Calculated properties

Q: What does r2SCAN give for Y4Rh3Zn [P4/mmm]?
A: The Y-4d N(EF) per eV per Y atom is 0.49, the Rh-4d N(EF) per eV per Rh atom is 0.51 and the Zn-3d N(EF) per eV per Zn atom is 0.013.

Q: What does r2SCAN+rVV10 give for tetragonal GeRhSr [P4/nmm, #129]?
A: The Rh 4d orbital occupancy per atom is 8.4, the mean energy of the filled rhodium 4d states measured from the Fermi level is -2.87 eV, the Ge 4s orbital occupancy per atom is 1.6, the mean energy of the filled germanium 4s states measured from the Fermi level is -8.82 eV, the Ge 4p orbital occupancy per atom is 3.2 and the mean energy of the filled germanium 4p states measured from the Fermi level is -3.01 eV.

Task: estimate the r2SCAN result for monoclinic Pu [P2_1/m, #11].
Answer: Drude plasma frequency 2.26 eV, root-mean-square Fermi velocity 1.59 ×10⁵ m/s, resistivity–mean free path product (ρλ) 17.8 ×10⁻¹⁶ Ω m², plasma frequency along the direction where it is lowest 1.98 eV, maximum plasma frequency 2.64 eV and ρλ along the most favorable axis 12.4 ×10⁻¹⁶ Ω m²

Q: What does r2SCAN+rVV10 give for trigonal F6H8N2Re [P-3m1, #164]?
A: The formation energy relative to the convex hull is 0.0 meV atom⁻¹, the E_coh per atom is 3.87 eV atom⁻¹, the D_calc is 3.95 g cm⁻³ and the formation energy with SOC is -1.416 eV atom⁻¹.

Task: estimate the r2SCAN result for tetragonal AgCu2GeSe4 [I-42m, #121] (remark: metallic, and in good metals electrons carry most of the heat).
Answer: Pugh's ductility index (B/G) 3.57, longitudinal sound velocity 3.96 km/s, shear wave velocity 1.79 km/s, Debye-averaged speed of sound 2.01 km/s, Debye temperature θD 213 K and glass limit of κ_lat 0.53 W/m·K

Task: estimate the r2SCAN+rVV10 shifted to the HSE06 gap result for triclinic C7H7KO6S [P-1, #2].
Answer: refractive index at 589 nm for light polarized at 10° to b 1.54, refractive index at 589 nm in a direction 22° from the a axis 1.80 and refractive index at 589 nm nearly normal to the ab plane 1.89

Task: estimate the r2SCAN result for orthorhombic Ag2H2O7P2 [Fddd, #70].
Answer: formation energy relative to the convex hull 0.0 meV atom⁻¹, E_coh per atom 4.42 eV atom⁻¹ and D_calc 4.35 g cm⁻³

Task: estimate the r2SCAN result for tetragonal Al4GaNi [I4_1/amd, #141].
Answer: volume 16.4 Å^3/atom

Q: What does r2SCAN give for tetragonal Co2MoRu [P4/mmm, #123] (remark: With all its spins parallel, the crystal lies 36 meV per spin above this order in r2SCAN, which is far less than in the model. So its spins don't follow the model, and none of these values can be relied on)?
A: The average spin moment ms per Co site including the moments it induces is 1.05 μ_B.

Q: What does r2SCAN+rVV10 give for rhombohedral GeLa8P3Te4 [R-3m, #166]?
A: The shear modulus is 37.5 GPa, the modulus of elasticity is 94.6 GPa, the ν is 0.26, the D_calc is 5.99 g cm⁻³, the bulk modulus is 66.4 GPa and the universal anisotropy index (5G_V/GR + KV/KR − 6) is 1.5.

Task: estimate the r2SCAN result for tetragonal Al2LaNiRh [P4/nmm, #129].
Answer: electronic density of states at the Fermi level N(EF) 0.54 per eV per atom

Q: What does r2SCAN give for tetragonal Cu6PtZn [P4/mmm, #123]?
A: The mean Pt Bader volume is 17.7 Å^3, the mean Cu Bader volume is 11.4 Å^3 and the mean Zn Bader volume is 11.7 Å^3.